Computed values

Mg_2 on clean Si(100)-p(2×2) with buckled dimers, putative global minimum, unreacted with the surface
functional: r2SCAN+rVV10
remark: this method missed its lab check
ΔE per atom relative to bulk metal: -0.34 eV
Eb = (E_slab + n E_atom − E_cluster/slab)/n: 2.15 eV

a 4-atom Fe cluster on monolayer MoTe2, lowest form found, unreacted with the surface
functional: r2SCAN+rVV10
remark: this method missed its lab check; rests on an intact structure that is metastable against reacting with the surface
ΔE per atom relative to bulk metal: 2.37 eV
Eb = (E_slab + n E_atom − E_cluster/slab)/n: 2.51 eV
binding energy relative to separate adsorbed clusters of 2 and 2 atoms (positive if bound): 0.38 eV

3-atom Pd nanocluster on adsorbate-free beta-Si3N4(0001), putative global minimum, unreacted with the surface
functional: r2SCAN+rVV10
remark: this method missed its lab check; this method wrongly makes the bulk metal magnetic; the surface is metastable, as it has a lower form
ΔE per atom relative to bulk metal: 0.03 eV

a 6-atom Mo cluster on bare IrO2(110), lowest form found, unreacted with the surface
functional: RPBE
remark: the same calculation in r2SCAN+rVV10 missed its lab check; a larger cell may hold a lower, longer shape; rests on an intact structure that is metastable against reacting with the surface; the thin slab distorts
ΔE per atom relative to bulk metal: 0.88 eV
Eb = (E_slab + n E_atom − E_cluster/slab)/n: 4.77 eV
binding energy relative to separate adsorbed clusters of 4 and 2 atoms (positive if bound): -0.36 eV
binding energy relative to separate adsorbed clusters of 3 and 3 atoms (positive if bound): 0.13 eV

cluster of 2 Nb atoms on a WS2 monolayer, putative global minimum, unreacted with the surface
functional: PBEsol
remark: the same calculation in r2SCAN+rVV10 missed its lab check
ΔE per atom relative to bulk metal: 3.59 eV

W_2/m-WO3(001) (clean surface), putative global minimum, unreacted with the surface
functional: PBEsol
remark: the same calculation in r2SCAN+rVV10 missed its lab check; an atom lies within the surface; rests on an intact structure that is metastable against reacting with the surface
ΔE per atom relative to bulk metal: 2.09 eV
Eb = (E_slab + n E_atom − E_cluster/slab)/n: 7.05 eV

Re_3 on hydroxylated monoclinic HfO2(-111), terminal OH density 2.3 nm⁻², bridging OH density 2.3 nm⁻², most stable isomer identified, with any surface reaction
functional: rev-vdW-DF2
remark: the same calculation in r2SCAN+rVV10 missed its lab check; it reacts with the surface, and a lower structure may well be missing
ΔE per atom relative to bulk metal: 3.26 eV
Eb = (E_slab + n E_atom − E_cluster/slab)/n: 4.82 eV

Co_5/TiO2(110) (rutile, clean surface), putative global minimum, unreacted with the surface
functional: r2SCAN+rVV10
remark: this method missed its lab check; depends on the slab's thickness; the reference is hcp Co, though this method puts fcc lower
ΔE per atom relative to bulk metal: 1.55 eV

nickel cluster (n = 3) on a bare RuO2(110) substrate, putative global minimum, unreacted with the surface
functional: PBEsol
remark: the same calculation in r2SCAN+rVV10 missed its lab check; rests on an intact structure that is metastable against reacting with the surface; the slab's magnetism may be an artefact
ΔE per atom relative to bulk metal: 1.23 eV
Eb = (E_slab + n E_atom − E_cluster/slab)/n: 4.23 eV